Calculated properties

Within PBEsol, HgSb2Se2Cl2 [#12] is found to have a V/N of 27.3 Å3/atom.